DFT (r2SCAN) gives CrAuAl2 (P-1, no. 2) a net magnetic moment μ of 0.0 μB per atom.